DFT results

Compound, Case, Method, Remark, Desorption energy of the volatile etch product [eV]
CuCl(110), "reaction Cu(CNCH3)2* + Cl* → Cu vacancy + CuCl(CNCH3)2(g) at a top Cu atom (originally bonded to 3 Cl), 1.60 nm² cell", ωB97M-V//r²SCAN+rVV10, "not checked against measurements; the whole slab distorted, so it may not be the real surface", 2.43
"Cl-covered monoclinic HfO2(-111), 9.2 Cl atoms/nm²", "reaction Hf(hfac)2* + 2 Cl* → Hf vacancy + HfCl2(hfac)2(g) at a top Hf atom (originally bonded to 4 O and 3 Cl), 1.31 nm² slab cell", ωB97M-V//r²SCAN+rVV10, not checked against measurements; includes the strain of a crowded layer; may include a rearrangement of the surface, 2.24
HfF4(100), "reaction Hf(C2H5)3* + F* → Hf vacancy + HfF(C2H5)3(g) at a top Hf atom (originally bonded to 6 F), 1.52 nm² cell", r²SCAN+rVV10, not checked against measurements, 3.00
NiCl2(10-14) facet, "reaction Ni(OH)2* → Ni vacancy + Ni(OH)2(g) at a top Ni atom (originally bonded to 5 Cl), 1.44 nm² slab cell", r²SCAN+rVV10, not checked against measurements, 4.40
bare amorphous Al2O3, "reaction Al(CF3COO)3* + 3 H* (on O) → Al vacancy holding 3 H + Al(CF3COO)3(g) at a top Al atom (originally bonded to 3 O), 1.11 nm² cell", RPBE//r²SCAN+rVV10, not checked against measurements; crowded by its periodic images; one patch of a glass that a learned potential made, 2.35
surface-fluorinated monoclinic ZrO2(-111) (F coverage: 18.0 atoms/nm²), "reaction Zr(THF)* + 4 F* → Zr vacancy + ZrF4(THF)(g) at a top Zr atom (originally bonded to already come out onto the surface, 6.4 Å from its site, and has 6 F), surface: rebuilt, cell area: 1.33 nm²", ωB97M-V//r²SCAN+rVV10, "not checked against measurements; includes a rearrangement of the surface; the surface has many rebuilt forms, and lower ones may exist; the surface is metastable, as it has a lower form", 3.18
fluorinated anatase TiO2(101) surface bearing 10.3 F per nm², "reaction TiCl4* → Ti vacancy + TiCl4(g) at a top Ti atom (originally bonded to 4 O and 2 F), 1.16 nm² slab cell", rev-vdW-DF2//r²SCAN+rVV10, not checked against measurements; a state may be metastable, 1.61
δ-ZnCl2(100), "reaction Zn(en)* + 2 Cl* → Zn vacancy + ZnCl2(en)(g) (en = ethylenediamine) at a top Zn atom (originally bonded to 4 Cl), 1.82 nm² cell", rev-vdW-DF2//r²SCAN+rVV10, not checked against measurements, 1.92
α-AlF3(01-12) plus one AlF3 unit, "reaction Al(acac)2* + F* → AlF(acac)2(g) at the added Al atom (originally bonded to 5 F), 1.92 nm² slab cell", HSE06-D3(BJ)//r²SCAN+rVV10, not checked against measurements; a state may be metastable, 3.52
InF3(01-12) facet, "reaction In(C2H5)3* → In vacancy + In(C2H5)3(g) at a top In atom (originally bonded to 6 F), 1.17 nm² slab cell", RPBE//r²SCAN+rVV10, not checked against measurements; a ligand is more a radical than an anion; a state may be metastable; electrons also move or pair; its electronic state is in doubt, -0.13
NiF2(110) facet, "reaction NiCl* + F* → Ni vacancy + NiFCl(g) at a top Ni atom (originally bonded to 5 F), 1.20 nm² slab cell", HSE06-D3(BJ)//r²SCAN+rVV10, not checked against measurements; a state may be metastable, 4.56
(110) ZnF2 with one additional ZnF2 unit, "reaction Zn(hfac)2* → Zn(hfac)2(g) at the added Zn atom (originally bonded to 5 F), 1.65 nm² slab cell", r²SCAN+rVV10, not checked against measurements; a structure isn't fully relaxed, 2.77
"fluorinated bixbyite In2O3(111), F areal density 3.4 × 10¹⁴ cm⁻²", "reaction InH3* → In vacancy + InH3(g) at a top In atom (originally bonded to 3 O and 3 F), 1.78 nm² slab cell", ωB97M-V//r²SCAN+rVV10, not checked against measurements; a state may be metastable, 2.85
LiF(100) facet, "reaction Li(HCOO)* → Li vacancy + Li(HCOO)(g) at a top Li atom (originally bonded to 5 F), 1.18 nm² slab cell", RPBE//r²SCAN+rVV10, not checked against measurements, 2.05
LaF3(0001) facet, "reaction La(SCH3)* + 2 F* → La vacancy + LaF2(SCH3)(g) at a top La atom (originally bonded to 9 F), 1.33 nm² slab cell", ωB97M-V//r²SCAN+rVV10, not checked against measurements, 6.84
CaF2(111), "reaction Ca(NH3)* + 2 F* → Ca vacancy + CaF2(NH3)(g) at a top Ca atom (originally bonded to 7 F), 1.52 nm² cell", ωB97M-V//r²SCAN+rVV10, not checked against measurements, 6.29